First-principles data

r2SCAN gives InTlRb2O4 (P2/m, no. 10) an electron mass (along a) of 0.29 m_e, an electron mass (along b) of 0.30 m_e and an electron mass (normal to the ab plane) of 0.38 m_e.

r2SCAN+U predicts that CaV3P4O14 (P21/c, no. 14) has an electron mass (along b) of 0.57 m_e and an electron mass (across that direction) of 0.56 m_e.

r2SCAN gives AgLaBaO3 (P21/m, no. 11) an electron mass (at 6° from [10−1]) of 0.91 m_e, an electron mass (along b) of 1.1 m_e and an electron mass (at 23° from [101]) of 1.9 m_e.

r2SCAN predicts that Ru2Ba5O9Br2 (P63/mmc, no. 194) has an electron mass (in the ab plane) of 2.6 m_e.